First-principles data

1. WNbCo6 (P-6m2, hexagonal), at a pressure of 20 GPa: CHGNet 0.3.0 (machine-learned potential) volume 11 Å³ per atom
2. CoNiGeSi (P2_1/m, monoclinic), +2% (010) biaxial strain: MACE-MPA-0 (machine-learned potential) energy relative to the unstrained cell 3.842 meV/atom, mean in-plane stress, positive in tension 2.389 GPa
3. Sc3GaN4 (Pmmm, orthorhombic): PET-OMat-S (machine-learned potential) volume 11 Å³ per atom
4. HfZrGeSnO8 (I-4): GGA-PBE electron effective mass 0.50 electron masses